{"formula": "Mg6SiSnGe", "sg": "Imm2", "xc": "DFT (PBEsol)", "average distance between Sn and its 8 nearest neighbours [angstrom]": 2.871}